1. Sc₂HfS₅ [Cmcm]: r2SCAN mean atomic volume 23.7 Å^3/atom
2. Ag₂AlF₅ [Cmcm]: r2SCAN ∂E_g/∂p -49.8 meV/GPa, calculated band gap volume deformation potential 3.08 eV, calculated change in the smallest direct energy gap per unit volumetric strain 2.19 eV, bulk modulus under hydrostatic loading 61.7 GPa